Calculations on a Co substitutional on C in zinc-blende SiC (off-site Co (Co_i-vacancy-like), q = +2, spin moment 1 μB per defect, n_def = 1×10²⁰ cm⁻³, T = 300 K, BTE-RTA, carrier scattering not included) with PBEsol (partly with r²SCAN force constants) + T-matrix and Boltzmann transport (remark: the same calculation in r2SCAN missed its lab check on dopants that give free carriers; the defect's scattering is probably a little low; leaves out scattering by the defect's spin or reorientation; may not be converged in the phonon mesh; from a small supercell, whose images affect the defect strongly; the force constants are rough; sensitive to a small gap between the defect's levels) yield an upper cutoff frequency for 50% of the cumulative phonon thermal conductivity of 1.8 THz and a cutoff phonon mean free path for 50% accumulation of κ_lat of 3000 nm. Calculations on an Ag substitutional on In in ZnInGaO4 (R3m) (ordered structure, neutral defect with 2 unpaired electrons, defect concentration 1×10²⁰ cm⁻³, T = 300 K, RTA) with PBEsol (partly with r²SCAN force constants) + T-matrix and Boltzmann transport (remark: the same calculation in r2SCAN missed its lab check; leaves out scattering by the defect's spin or reorientation; the change in the bonds probably reaches beyond the atoms calculated; the real, disordered material conducts heat much less well) yield an upper cutoff frequency for 50% of the cumulative phonon thermal conductivity of 1.7 THz and a cutoff phonon mean free path for 50% accumulation of κ_lat of 180 nm. Calculations on an As substitutional on O in wurtzite BeO (charge 0, 1 unpaired e⁻, defect conc. 1E20/cm³, temp. 300 K, BTE-RTA) with r²SCAN + T-matrix and Boltzmann transport (remark: this method missed its lab check; leaves out scattering by the defect's spin or reorientation) yield an upper cutoff frequency for 50% of the cumulative phonon thermal conductivity of 10 THz and a cutoff phonon mean free path for 50% accumulation of κ_lat of 29 nm. With PBEsol (partly with r²SCAN force constants) + T-matrix and Boltzmann transport, we obtain for a S substitutional on O in alpha-Al2O3 (R-3c) (charge state +4, off-site S (interstitial–vacancy-like), free-carrier scattering neglected, defect concentration 1×10²⁰ cm⁻³, 300 K, RTA) (remark: the same calculation in r2SCAN missed its lab check on dopants that give free carriers; the defect's scattering is probably a little low) an upper cutoff frequency for 50% of the cumulative phonon thermal conductivity of 3.7 THz and a cutoff phonon mean free path for 50% accumulation of κ_lat of 46 nm. Calculations on a P interstitial defect in GaAs (charge state -1, free-carrier scattering neglected, defect concentration 1 × 10²⁰ cm⁻³, T = 300 K, RTA) with PBEsol (partly with r²SCAN force constants) + T-matrix and Boltzmann transport (remark: the same calculation in r2SCAN missed its lab check on dopants that give free carriers; the defect's scattering is probably a little low; from a small supercell, whose images affect the defect strongly) yield an upper cutoff frequency for 50% of the cumulative phonon thermal conductivity of 1.2 THz and a cutoff phonon mean free path for 50% accumulation of κ_lat of 80 nm. With r²SCAN + T-matrix and Boltzmann transport, we obtain for a F substitutional on Te in ZnTe (q = +1, F relaxed off-site, no electron–phonon scattering, defect density 1e20 cm⁻³, T = 300 K, relaxation time approximation) (remark: this method missed its lab check on dopants that give free carriers; the defect's scattering is probably a little low) an upper cutoff frequency for 50% of the cumulative phonon thermal conductivity of 0.86 THz and a cutoff phonon mean free path for 50% accumulation of κ_lat of 140 nm. With r²SCAN + T-matrix and Boltzmann transport, we obtain for a Na interstitial defect in β-Si3N4 (charge state +1, free-carrier scattering neglected, defect concentration 1 × 10²⁰ cm⁻³, T = 300 K, RTA) (remark: this method missed its lab check on dopants that give free carriers; the defect's scattering is probably a little low; this method makes the pure crystal's conductivity far too high; rough, as an atom is too loosely held to be harmonic) an upper cutoff frequency for 50% of the cumulative phonon thermal conductivity of 4.5 THz and a cutoff phonon mean free path for 50% accumulation of κ_lat of 250 nm. With PBEsol (partly with r²SCAN force constants) + T-matrix and Boltzmann transport, we obtain for a Mo substitutional on Al in AlN (within the relaxation time approximation at 300 K, 1 × 10^20 defects per cm^3, each with charge -1 and 4 unpaired electrons, no scattering by free carriers) (remark: the same calculation in r2SCAN missed its lab check on dopants that give free carriers; the defect's scattering is probably a little low; leaves out scattering by the defect's spin or reorientation; rough, as an atom is too loosely held to be harmonic; rough, as its distortion may be an artifact of one k-point) an upper cutoff frequency for 50% of the cumulative phonon thermal conductivity of 6.4 THz and a cutoff phonon mean free path for 50% accumulation of κ_lat of 50 nm.